Crystal, Symmetry, Functional, Result
BaH2S4, P2_1, an optimally tuned hybrid with spin-orbit coupling, theoretical energy gap 3.4 eV
intermetallic PtTlBi, F-43m, r²SCAN+rVV10, formation enthalpy -0.1 eV/atom